First-principles data

| compound | symmetry | theory | result | expt. |
|---|---|---|---|---|
| Hf5In3 | P4/mmm, #123 | MACE-MPA-0 (machine-learned potential) | lowest ω_opt(Γ) (< 0 if imaginary) 41.88 cm^-1 | - |
| K4Ta3BiO12 | Im-3m | PBE0 | calculated maximum bandgap in the neighbourhood of the Fermi energy 3.041 eV; calculated energy of the lowest unoccupied state relative to the highest occupied state 3.041 eV | - |
| Pt4SnGe3Se4 | P1 | PET-OMat-S (machine-learned potential) | volume per atom 20 Å^3/atom | - |
| spinel cobalt(II,III) oxide | - | PBEsol0 | calculated maximum bandgap in the neighbourhood of the Fermi energy 3.756 eV; calculated energy of the lowest unoccupied state relative to the highest occupied state 3.756 eV; largest local magnetic moment (spin contribution) 2.516 Bohr magnetons | ordered moment = 3.26 μB (spinel, for Co, 4.2 K, Co2+ on tetrahedral A sites) |